Calculated properties

With r²SCAN, we obtain for LaPtIn in P-62m, No. 189 a calculated density of 10.35 g cm⁻³, an E_compound − E_competing phases of -62 meV/atom, a cohesive energy of 5.11 eV atom⁻¹ and a total DOS at the Fermi energy of 0.79 per eV per atom.
With r²SCAN, we obtain for a (001)-oriented La2ScRh3 surface in Immm, No. 71 a work function Φ of 2.68 eV.
With r2SCAN, we obtain for a solid solution of 30 mol% WS2 in MoS2, Nb-doped at a level of 10^20.7 cm⁻³, grown under hydrogen (10^−4 bar, 1100 °C, anion share 0.88) and thermally annealed at 675 °C (remark: hydrogen from H2 or its compound with the anion, whichever gives it the lower chemical potential) a log10 p (cm^-3) of 20.70, a log₁₀ solid solubility (cm⁻³) of 20.89 and a supersaturation Δμ of -0.148 eV.
With r2SCAN+rVV10, we obtain for Cs3Bi2Cl9 in P-3m1, No. 164 a volume per atom of 33.0 Å^3/atom.
With r2SCAN, we obtain for ZnTe:P (10% CdTe, [P] = 10^16.67 cm⁻³, growth temperature 800 °C, anion share 0.38) (remark: an upper limit) a log₁₀(compensating charge density/cm⁻³) of 12.
Calculations on a (001)-oriented CsLiIr4Ge4 surface in P4/mmm, No. 123 with GGA-PBE yield a surface energy σ of 0.25 J/m^2.
Calculations on Ir2ZnB2 in I4/mmm, No. 139 with r²SCAN yield a formation energy from the elements of -0.25 eV atom⁻¹.
With r2SCAN-D4, we obtain for SiH3F a lattice energy E_latt of 30.3 kJ mol⁻¹, a molar volume (V_M) of 37.3 cm³/mol and a calculated density of 1.34 g cm⁻³.
With r²SCAN, we obtain for PbSiF6 in R-3, No. 148 an E_compound − E_competing phases of -54 meV/atom.
With r2SCAN+rVV10, we obtain for Pb7BeI16 in Cm, No. 8 a volume per atom of 42.4 Å^3/atom.
With GGA-PBE, we obtain for a (001)-oriented BaSb2 surface in Cmcm, No. 63 (remark: perhaps lowered by a distortion) a surface energy σ of 0.31 J/m^2.
Calculations on Al2O3: α-Al2O3 with 1 Cl and 1 N added, and 3 O removed, structure e13791 with r²SCAN yield an E − E_start of -0.19 eV.